Simulation summary

| compound | symmetry | system | functional | remark | result | measured |
|---|---|---|---|---|---|---|
| BaMgSbH | P3m1 | - | PBEsol on HSE06 bands + SOC | - | isotropically averaged electron mobility μ_e at 300 K 96.99 cm²/Vs; basal-plane component of the electron mobility tensor at 300 K 117.0 cm²/Vs; μ_e,∥c (300 K) 57.05 cm²/Vs; directionally averaged hole mobility at 300 K 56.95 cm²/Vs; in-plane (ab) hole mobility at 300 K 74.40 cm²/Vs; hole mobility along the c axis at 300 K 22.03 cm²/Vs | - |
| TiSiC₂ | P3m1 | under uniaxial strain of -1% in the [0001] direction | OFR2 | - | calculated smallest valence-to-conduction band gap at the same k-point 1.143 eV | - |
| Lu₂PdAl₆ | P3̄m1 | - | rSCAN | doubtful: it includes the strain energy of another functional's geometry | formation enthalpy -0.56 eV per atom | - |
| ZrMoZn₄ | F4̄3m | - | HSE06 | - | DOS near E_F (about ±0.2 eV) 0.329 states/eV per atom | - |
| Pd₃Sn | Pmmn | - | PBEsol | - | density ρ 11.60 g/cm^3; mean nearest-neighbour (NN) spacing 2.773 angstrom; unit-cell edge length a 4.591 angstrom; unit-cell parameter b 5.711 angstrom; unit-cell edge length c 4.782 angstrom; average of the 12 shortest interatomic distances from the Pd site 2.811 angstrom | - |
| Sc₂TiInO | P4/mmm | - | PBEsol | - | bulk modulus 119 GPa | - |
| CrB-type titanium monoboride | - | - | HSE03 | - | calculated E_gap 0.00 eV | TiB (Pnma): band gap = 0 eV (a metal, no gap) |
| Cu₂ZnHfSe₄ | I4̄ | - | r2SCAN | - | volume 22.9 A^3/atom | - |
| Zn₅S₂SeTe₂ | Cm | biaxial ε_∥ = -2%, (001) plane | DD-r2SCANH+SOC | - | calculated smallest valence-to-conduction band gap at the same k-point 2.235 eV | - |
| NbAu₃ | P4/mmm | - | PET-MAD-S 1.6 (machine-learned potential) | - | volume 17.8 A^3/atom | - |
| Zn₂AlBiO₆ | R3 | - | SevenNet-l3i5 (machine-learned potential) | - | lowest zone-center optical phonon frequency (negative if imaginary) 96.84 cm-1 | - |
| BaHBrCl | Pm | - | N12 | - | relative permittivity ε_r (electronic contribution, averaged over directions) 3.080; long-wavelength refractive index n_∞ averaged over polarisation directions 1.755 | - |
| K2NiF4-type dicalcium silicate | I4/mmm | - | BEEF-vdW | - | lowest zone-center optical phonon frequency (negative if imaginary) 185.2 cm-1 | - |
| ordered In₀.₂₅Al₀.₇₅Sb | P4̄3m | under an applied pressure of 3 GPa | r2SCAN | without LO-TO splitting | highest Γ-point phonon frequency 344 cm-1 | - |
| SnGe₃Si₈ | P3m1 | - | HSE06 | - | calculated E_gap 0.53 eV | - |
| Ge₁₃C | I4̄m2 | biaxial ε_∥ = -2%, (001) plane | PBEsol | - | DOS near E_F (about ±0.4 eV) 0.104 states/eV per atom; E_strained − E_unstrained 7.382 meV per atom; mean in-plane stress (negative in compression) -2.909 GPa | - |